| Formula | Space group | Theory | Remark | Result |
|---|---|---|---|---|
| MnPt | Pm-3m, #221 | DFT (PBEsol) | not the ground state; without LO-TO splitting | ω<sub>max</sub>(Γ) 206 cm^-1 |
| Zn<sub>5</sub>Ni<sub>4</sub>Cu | P4/mmm, #123 | r2SCAN meta-GGA | - | E<sub>f</sub> -0.2 eV/atom |
| TiSi<sub>3</sub>C<sub>4</sub> | P-4m2, #115 | GFN1-xTB (tight binding) | - | volume per atom 11 A^3/atom |
| Al<sub>2</sub>Cu<sub>3</sub>Ni | P-3m1, #164 | PET-OMat-S (machine-learned potential) | - | bulk modulus B<sub>0</sub> 129 GPa |